With HSE06 + SOC, we obtain for p-type conduction in CaPtF6 (calcium hexafluoroplatinate) [#148] (remark: The holes are so heavy that they may hop rather than move in bands, which the calculation assumes) a S at carrier concentration 1e+18 cm⁻³ and T = 900 K of 852 μV/K, a S at carrier concentration 1e+19 cm⁻³ and T = 900 K of 653 μV/K, a S at carrier concentration 1e+20 cm⁻³ and T = 900 K of 455 μV/K and a S at carrier concentration 1e+21 cm⁻³ and T = 900 K of 252 μV/K.
Calculations on Se2O5 (diselenium pentoxide) [#14] with r2SCAN+rVV10 yield an average on-site IFC (Se) of 667 N/m and an average on-site IFC (O) of 253 N/m.